DFT results

Lu$_{2}$Pt [Pnma, No. 62], r2SCAN cell and atomic positions, with c > a > b by HSE06 → ρ₀λ product along a (constant mean free path approximation) 40.9 ×10⁻¹⁶ Ω m², (ρ₀λ)_b, constant mean free path 15.4 ×10⁻¹⁶ Ω m², ρ₀λ product along c (constant mean free path approximation) 23.6 ×10⁻¹⁶ Ω m², product of bulk resistivity and electron mean free path ρ$_{0λ}$ (constant λ, conductivity averaged over directions) 22.8 ×10⁻¹⁶ Ω m²
L12 MgAg3 [Pm-3m], r2SCAN structure by HSE06 → product of bulk resistivity and electron mean free path, ρ₀λ, for constant mean free path 8.66 ×10⁻¹⁶ Ω m²